Calculated properties

α-quartz SiO2(10-10) with 7.6 vicinal silanols per nm², ordered monolayer of the aminosilane C22H49NSi (O-H* + R-SiMe2(NMe2) → O-SiMe2R* + HNMe2, R = octadecyl), surface density 2.55 molecules per nm², 2 in each cell
functional: rev-vdW-DF2
remark: this kind of calculation missed its lab check; such changes were mostly too negative
vacuum level shift ΔE_vac on coating, excluding band bending: -1.18 eV

pristine Pt(111), ordered monolayer of the thiol C6H5F9S (R-SH → RS* + ½ H2, R = 1H,1H,2H,2H-perfluorohexyl), surface density 3.75 molecules per nm², 1 in each cell
functional: optB88-vdW on rev-vdW-DF2 geometries
remark: this kind of calculation missed its lab check; such changes were mostly too negative; noisy by about 0.05 eV
ΔΦ: -0.34 eV

pristine Ta(110), ordered monolayer of the phosphonic acid C12H11O3P (R-PO(OH)2 → RPO3H* + ½ H2, R = biphenyl-4-yl), surface density 5.21 molecules per nm², 2 in each cell
functional: BEEF-vdW on rev-vdW-DF2 geometries
remark: this kind of calculation missed its lab check; such changes were mostly too negative; a proton has passed between the heads, so the equation gives their average form
ΔΦ: -2.72 eV

pristine Rh(111), ordered monolayer of the thiol C6H5F9S (R-SH → RS* + ½ H2, R = 1H,1H,2H,2H-perfluorohexyl), surface density 2.68 molecules per nm², 1 in each cell
functional: optB88-vdW on rev-vdW-DF2 geometries
remark: this kind of calculation missed its lab check; such changes were mostly too negative; noisy by about 0.05 eV
ΔΦ: -0.27 eV

uncovered (10-10) surface of hexagonal wurtzite-type ZnO, ordered monolayer of the carboxylic acid C13H26O2 (R-COOH → RCOO* + H*, R = dodecyl, H* on a surface anion), surface density 4.47 molecules per nm², 3 in each cell
functional: rev-vdW-DF2
remark: this kind of calculation missed its lab check; such changes were mostly too negative
vacuum level shift ΔE_vac on coating, excluding band bending: -0.58 eV

H-terminated Si(110) (one H per surface Si atom), ordered monolayer of the alkene C12H7F17 (Si-H* + R-CH=CH2 → Si-CH2CH2R*, R = 1H,1H,2H,2H-perfluorodecyl), surface density 3.19 molecules per nm², 2 in each cell
functional: BEEF-vdW on rev-vdW-DF2 geometries
remark: this kind of calculation missed its lab check; such changes were mostly too negative
vacuum level shift ΔE_vac on coating, excluding band bending: 0.62 eV

bare tetragonal SrTiO3(001), SrO-ended, ordered monolayer of the thiol C4H10S (R-SH → RS* + H*, R = butyl, H* on a surface anion), surface density 3.3 molecules per nm², 1 in each cell
functional: r²SCAN+rVV10 on rev-vdW-DF2 geometries
remark: this kind of calculation missed its lab check; such changes were mostly too negative
vacuum level shift ΔE_vac on coating, excluding band bending: 2.37 eV

rutile SnO2, clean (110) surface, ordered monolayer of C6H6O (R-OH → RO* + H*, R = phenyl, H* on a surface anion), surface density 3.11 molecules per nm², 2 in each cell
functional: optB88-vdW on rev-vdW-DF2 geometries
remark: this kind of calculation missed its lab check; sensitive to the slab's thickness; such changes were mostly too negative
vacuum level shift ΔE_vac on coating, excluding band bending: -1.25 eV

4H-SiC(0001), with one OH on each top Si atom, ordered monolayer of the aminosilane C16H34F3NSi (O-H* + R-SiMe2(NMe2) → O-SiMe2R* + HNMe2, R = 12,12,12-trifluorododecyl), 3.05 molecules per nm², 1 per cell
functional: r²SCAN+rVV10 on rev-vdW-DF2 geometries
remark: this kind of calculation missed its lab check; on the hexagonally stacked one of this polytype's two terraces; such changes were mostly too negative; the uncoated slab has two close forms, which differ in work function; the reference surface relaxed to a lower form
vacuum level shift ΔE_vac on coating, excluding band bending: 1.16 eV

unpassivated (010) face of β-Ga2O3, ordered monolayer of the phosphonic acid C12H27O3P (R-PO(OH)2 → RPO3H* + H*, R = dodecyl, H* on a surface anion), surface density 2.91 molecules per nm², 2 in each cell
functional: rev-vdW-DF2
remark: this kind of calculation missed its lab check; such changes were mostly too negative; protons moved, so the layer isn't quite the equation's product; includes a rearrangement of the surface
vacuum level shift ΔE_vac on coating, excluding band bending: -0.89 eV

pristine (100) face of MgO, ordered monolayer of the sulfonic acid C6H6O3S (R-SO3H → RSO3* + H*, R = phenyl, H* on a surface anion), surface density 3.25 molecules per nm², 2 in each cell
functional: optB88-vdW on rev-vdW-DF2 geometries
remark: this kind of calculation missed its lab check; such changes were mostly too negative
vacuum level shift ΔE_vac on coating, excluding band bending: -0.53 eV